Computed values

When the Cu(i)–Mg(Hf) center in baddeleyite-type HfO2 (charge 0, spin 1/2, about C1 symmetry, nucleus: O with 1 Cu at 1.95 Å and 3 Hf at 2.14 to 2.22 Å, 1.95 Å from the atom with the most spin) is calculated with HSE06 hybrid DFT, the p-orbital spin population in the atom's PAW sphere is 0.069 electrons.